formula; space group; case; theory; remark; isotropic ⁶⁹Ga hyperfine coupling a [MHz]; axial ⁶⁹Ga hyperfine coupling b (A∥ = a + 2b) [MHz]
wurtzite gallium nitride; P63mc, hexagonal; Be(Ga)-As(N) associate, charge 0, spin 1/2, about Cs symmetry, nucleus: Ga with 3 N at 1.92 to 1.93 Å and 1 As at 2.30 Å, 2.3 Å from the atom with the most spin; HSE; the isotropic part lacks core polarization; -38.2; 5.15